At the r2SCAN level, a (111)-oriented double perovskite barium manganese tungstate surface (Fm-3m) (remark: on (111), O next to Ba and Mn, H to Ba, Mn and O) shows an Ea(H2O* dissociation, r2SCAN) of 0.16 eV.
At the r2SCAN level, a (110)-oriented surface of Y-Mg-Zn compound Y3MgZn4 (P4/mmm) (remark: on (110), O next to Y, H to Y and Zn) shows an Ea(H2O* dissociation, r2SCAN) of 0.18 eV, a r2SCAN transition-state energy for H2O dissociation of -0.773 eV and a DFT-r2SCAN energy of side-by-side H2O dissociation products of -2.43 eV.
At the r2SCAN level, a (001)-oriented super-Cmcm indium antimonide surface (remark: on the second side of (001), O next to In, H to Sb) shows an Ea(H2O* dissociation, r2SCAN) of 1.35 eV, an activation barrier Ea for dissociative adsorption of H2O(g) calculated with the r2SCAN functional of 1.00 eV, a DFT-r2SCAN energy of side-by-side H2O dissociation products of 0.95 eV and a r2SCAN transition-state energy for H2O dissociation of 0.997 eV.
According to r2SCAN, a (10-14)-oriented ordered Hf0.5Ti0.5C surface (R-3m) (remark: on (10−14), O next to Hf, H to C and Hf) has an Ea(H2O* dissociation, r2SCAN) of 0.30 eV and a r2SCAN transition-state energy for H2O dissociation of -0.461 eV.
At the r2SCAN level, a (100)-oriented surface of magnesium zirconium nitride (MgZr3N4) (I4/mmm) (remark: on (100), O next to Zr, H to N and Zr) shows an Ea(H2O* dissociation, r2SCAN) of 0.12 eV and a r2SCAN transition-state energy for H2O dissociation of -0.528 eV.
At the r2SCAN level, the (012) surface of Ni3PdGe4 (P21/m) (remark: on (012), O next to Ge, H to Pd) shows an Ea(H2O* dissociation, r2SCAN) of 0.91 eV, an activation barrier Ea for dissociative adsorption of H2O(g) calculated with the r2SCAN functional of 0.63 eV and a r2SCAN transition-state energy for H2O dissociation of 0.627 eV.
According to r2SCAN, a (-121)-oriented surface of scandium titanium nitride (ScTi9N9) (P-1) (remark: on (−121), O next to Sc, H to N and Sc) has an Ea(H2O* dissociation, r2SCAN) of 0.30 eV and a r2SCAN transition-state energy for H2O dissociation of -0.388 eV.
At the r2SCAN level, a (11-20)-oriented surface of hafnium nickel silicide (Hf2Ni3Si) (P63/mmc) (remark: on (11−20), O next to Hf, H to Hf and Ni) shows an Ea(H2O* dissociation, r2SCAN) of 0.23 eV and a r2SCAN transition-state energy for H2O dissociation of -0.668 eV.
At the r2SCAN level, the (421) surface of Cu5Sn2S7 (C2) (remark: on the first side of (421), O next to Sn, H to S) shows an Ea(H2O* dissociation, r2SCAN) of 0.41 eV, a r2SCAN transition-state energy for H2O dissociation of -0.758 eV and a DFT-r2SCAN energy of side-by-side H2O dissociation products of -1.00 eV.
At the r2SCAN level, the (121) surface of Ag4Ga (I4/m) (remark: on (121), O next to Ga, H to Ag) shows an Ea(H2O* dissociation, r2SCAN) of 1.32 eV, an activation barrier Ea for dissociative adsorption of H2O(g) calculated with the r2SCAN functional of 1.05 eV, a DFT-r2SCAN energy of side-by-side H2O dissociation products of 0.12 eV and a r2SCAN transition-state energy for H2O dissociation of 1.049 eV.
At the r2SCAN level, a (102)-oriented ordered In0.75Ga0.25Sb surface (I-42m) (remark: on (102), O next to In, H to Sb) shows an Ea(H2O* dissociation, r2SCAN) of 1.21 eV, an activation barrier Ea for dissociative adsorption of H2O(g) calculated with the r2SCAN functional of 0.54 eV, a DFT-r2SCAN energy of side-by-side H2O dissociation products of 0.18 eV and a r2SCAN transition-state energy for H2O dissociation of 0.536 eV.
At the r2SCAN level, the (110) surface of Sn5S6 (C2/m) (remark: on (110), O next to Sn, H to S) shows an Ea(H2O* dissociation, r2SCAN) of 0.77 eV, an activation barrier Ea for dissociative adsorption of H2O(g) calculated with the r2SCAN functional of 0.43 eV, a DFT-r2SCAN energy of side-by-side H2O dissociation products of 0.12 eV and a r2SCAN transition-state energy for H2O dissociation of 0.425 eV.
According to r2SCAN, a (10-14)-oriented surface of lutetium zirconium nitride (LuZrN2) (R-3m) (remark: on (10−14), O next to Lu, H to Lu and N) has an Ea(H2O* dissociation, r2SCAN) of 0.06 eV and a r2SCAN transition-state energy for H2O dissociation of -0.66 eV.
According to r2SCAN, a (201)-oriented surface of Dy-Cu-Sn compound Dy2Cu2Sn (P4/mbm) (remark: on (201), O next to Dy, H to Cu and Dy) has an Ea(H2O* dissociation, r2SCAN) of 0.30 eV, a DFT-r2SCAN energy of side-by-side H2O dissociation products of -2.52 eV and a r2SCAN transition-state energy for H2O dissociation of -0.683 eV.
At the r2SCAN level, the (11-23) surface of Zr3N (R-3c) (remark: on (11−23), nearest to Zr) shows an Ea(H2O* dissociation, r2SCAN) of 0.10 eV.
According to r2SCAN, a (110)-oriented surface of hafnium antimonide (Hf3Sb) (I-4) (remark: on (110), next to Hf) has an Ea(H2O* dissociation, r2SCAN) of 0.09 eV, a DFT-r2SCAN energy of side-by-side H2O dissociation products of -3.68 eV and a r2SCAN transition-state energy for H2O dissociation of -0.873 eV.
At the r2SCAN level, a (110)-oriented BeGeSb2 surface (I-42d) (remark: on (110), O next to Be, H to Sb) shows an Ea(H2O* dissociation, r2SCAN) of 0.65 eV, a DFT-r2SCAN energy of side-by-side H2O dissociation products of -0.75 eV and a r2SCAN transition-state energy for H2O dissociation of -0.457 eV.
At the r2SCAN level, a (100)-oriented pyrite-type palladium diselenide surface (remark: on (100), O next to Pd, H to Se) shows an Ea(H2O* dissociation, r2SCAN) of 1.81 eV, an activation barrier Ea for dissociative adsorption of H2O(g) calculated with the r2SCAN functional of 1.61 eV, a DFT-r2SCAN energy of side-by-side H2O dissociation products of 1.59 eV and a r2SCAN transition-state energy for H2O dissociation of 1.608 eV.
According to r2SCAN, a (110)-oriented surface of ruthenium aluminum boride (Ru4Al3B2) (P4/mmm) (remark: on (110), O next to Al, H to Ru) has an Ea(H2O* dissociation, r2SCAN) of 0.40 eV, a r2SCAN transition-state energy for H2O dissociation of -0.3 eV and a DFT-r2SCAN energy of side-by-side H2O dissociation products of -1.49 eV.
At the r2SCAN level, a (001)-oriented surface of magnesium zirconium nitride (MgZr4N5) (I4/m) (remark: on (001), O next to Zr, H to N and Zr) shows an Ea(H2O* dissociation, r2SCAN) of 0.11 eV and a r2SCAN transition-state energy for H2O dissociation of -0.53 eV.
According to r2SCAN, a (111)-oriented surface of niobium tungsten boride (NbWB) (Cmcm) (remark: on (111), next to Nb and W) has an Ea(H2O* dissociation, r2SCAN) of 0.52 eV, a DFT-r2SCAN energy of side-by-side H2O dissociation products of -2.73 eV and a r2SCAN transition-state energy for H2O dissociation of -0.412 eV.
At the r2SCAN level, a (311)-oriented ordered Hf0.5Ti0.5W2 surface (F-43m) (remark: on the second side of (311), O next to Hf, H to Hf and W) shows an Ea(H2O* dissociation, r2SCAN) of 0.24 eV and a r2SCAN transition-state energy for H2O dissociation of -0.888 eV.
According to r2SCAN, a (010)-oriented surface of La-Co compound La2Co3 (Cmce) (remark: on (010), O next to La, H to Co and La) has an Ea(H2O* dissociation, r2SCAN) of 0.10 eV, a DFT-r2SCAN energy of side-by-side H2O dissociation products of -2.62 eV and a r2SCAN transition-state energy for H2O dissociation of -0.625 eV.
According to r2SCAN, a (110)-oriented surface of Mn-Zn compound MnZn (Fd-3m) (remark: on (110), O nearest to Mn, H to Zn) has an Ea(H2O* dissociation, r2SCAN) of 0.63 eV, an activation barrier Ea for dissociative adsorption of H2O(g) calculated with the r2SCAN functional of 0.17 eV and a r2SCAN transition-state energy for H2O dissociation of 0.174 eV.